DFT results

At the r2SCAN level, TiPt$_{3}$ (space group Pmmn, No. 59) shows a density of states at the Fermi energy including spin-orbit interaction of 0.37 per eV per atom and a cohesion energy calculated with SO coupling of 5.88 eV/atom.
According to r²SCAN+rVV10, Y4SnAsTe2 (space group P2/m) has a density of states at the Fermi energy including spin-orbit interaction of 0.26 per eV per atom.
According to r2SCAN, MnPd$_{2}$Au (space group P4/mmm, No. 123) has a density of states at the Fermi energy including spin-orbit interaction of 0.33 per eV per atom.
According to r2SCAN, URhIn (space group P-62m) has a density of states at the Fermi energy including spin-orbit interaction of 0.87 per eV per atom.
At the r2SCAN level, CaBiUO$_{2}$ (space group I4mm, No. 107) shows a density of states at the Fermi energy including spin-orbit interaction of 0.32 per eV per atom.
According to r2SCAN, Sc$_{5}$Tl$_{6}$ (space group Immm, No. 71) has a density of states at the Fermi energy including spin-orbit interaction of 0.53 per eV per atom.
At the r2SCAN level, Y$_{2}$Ni$_{3}$IrP$_{4}$ (space group P-4m2, No. 115) shows a density of states at the Fermi energy including spin-orbit interaction of 0.38 per eV per atom and a cohesion energy calculated with SO coupling of 5.21 eV/atom.
At the r2SCAN level, V$_{6}$IrGe (space group Pm-3, No. 200) shows a density of states at the Fermi energy including spin-orbit interaction of 0.98 per eV per atom.